DFT results

orthorhombic Ta2Ni5Pd5 in Pmmm (-1% uniaxial strain along [010]) was studied in DFT-PBEsol, where its atomic volume equals 13 Å³ per atom.